Calculated properties

- KYSiS₄ (P2₁, no. 4), Hf_Y, 1 in 4: TASK net spin moment of the cell 1 μB, largest spin moment on one atom 0.651 μB
- TiRh₅Ga₄ (P4/mmm, no. 123): OFR2 density of states within about 0.2 eV of the Fermi level 0.408 states/eV per atom
- Re₂SSe₂Te (P1̄, no. 2), 2D slab, 1 layer: rVV10 hole mass (harmonic mean over directions) 1.175 m_e
- Cs2CaCd2S4 (C2/m), neutral S vacancy (3-fold site), 36-atom cell: DD-PBE0 calculated widest gap near the Fermi level 3.181 eV, calculated gap between filled and empty levels 3.181 eV
- Rb₃CrH₆ (Fm3̄m, no. 225), (110) surface plane, 9.3 Å film: r2SCAN+rVV10 (remark: doubtful: it includes the strain energy of another functional's geometry) surface energy 0.46 J/m²
- Ba₄SeSTe₂ (Pmm2, no. 25): PBEsol+D3(BJ) (remark: doubtful: it includes the strain energy of another functional's geometry) energy of mixing from Ba2SeTe and Ba2STe in the Pmmn structure 2.690 meV/atom
- InAu2SbBi2 (R3m), (11-20) surface, 9.4 Å film: LDA (remark: doubtful: it includes the strain energy of another functional's geometry) surface energy 0.64 J/m²
- CaPd₄Bi₂ (P4₂/mnm, no. 136): MACE-MPA-0 (machine-learned potential) elastic constant C11 72.02 GPa, elastic constant C12 80.82 GPa, elastic constant C13 79.44 GPa, elastic constant C33 136.5 GPa, elastic constant C44 27.47 GPa
- Nb₂PtSi₂ (P4/mbm, no. 127), Au_Pt, 1 in 6: r2SCAN+rVV10 density of states within about 0.4 eV of the Fermi level 0.528 states/eV per atom
- NaSr3Sb2H (Immm), (100) surface, 9.4 Å film: r2SCAN electron affinity 2.10 eV
- TaMn3 (P3m1), neutral Ta vacancy (next to 12 Mn and 4 Ta), 36-atom cell, Ta-rich: PET-OMat-S (machine-learned potential) (remark: not the ground state) formation energy 3.52 eV
- ZrPtSi (P63mc), (10-10) surface, 3.6 Å film: PBEsol work function 4.81 eV
- SrRuSn₃ (I4mm, no. 107), (100) surface plane, 4.8 Å film: TM density of states within about 0.2 eV of the Fermi level 0.840 states/eV per atom
- RuPt₄Pd₃ (I4/mmm, no. 139): HSE06 density of states within about 0.4 eV of the Fermi level 1.043 states/eV per atom
- HfNi6Sb (P4/mmm), neutral Ni vacancy (next to 8 Ni and 4 Sb), 32-atom cell, from the pure elements: AM05 (remark: doubtful: it includes the strain energy of another functional's geometry) formation energy 0.99 eV
- HfNb₂P (Cmcm, no. 63), (010) surface plane, 14.7 Å film: r2SCAN+SOC (remark: doubtful: it includes the strain energy of another functional's geometry) surface energy 2.42 J/m²
- Ta₃W₂Mo (P4/mmm, no. 123), (110) surface plane, 9.1 Å film: PBEsol density of states within about 0.2 eV of the Fermi level 0.865 states/eV per atom
- PtS₂ (Pnnm, no. 58): HSE06 calculated band gap 0.00 eV [experiment: PtS2 (P-3m1): band gap 0.95 eV (layer-type structure)]
- Zn₆S₅Se (P31m, no. 157): mBJ calculated widest gap near the Fermi level 3.631 eV, calculated gap between filled and empty levels 3.631 eV
- Co₄NiCu₂ (R3m, no. 160): EAM (force field) elastic constant C44 54.87 GPa, Poisson's ratio (Hill average) 0.318, longitudinal speed of sound in a polycrystal 5.235 km/s, transverse speed of sound in a polycrystal 2.705 km/s, elastic Debye temperature 401.9 K
- Hf2Ti2BiSb (I4mm): SevenNet-0 (machine-learned potential) shear modulus (Hill average) 19.16 GPa, Young's modulus (Hill average) 54.42 GPa, elastic constant C11 109.5 GPa, elastic constant C12 104.0 GPa, elastic constant C13 113.6 GPa, elastic constant C33 200.4 GPa
- Ca2TeO5 (C2/c), neutral Te vacancy, 32-atom cell, from the pure elements: r2SCAN (remark: doubtful) formation energy 9.64 eV
- CdAl4As4S (Cm): PBEsol+D3(BJ) mean electron effective mass 0.12 electron masses
- Zn₈S₃Te₅ (Pm, no. 6), neutral V_S (site 3 of 3), 32-atom cell: r2SCAN mean outward shift of the defect site's first shell of neighbours -0.097 Å, largest shift of a host atom 0.896 Å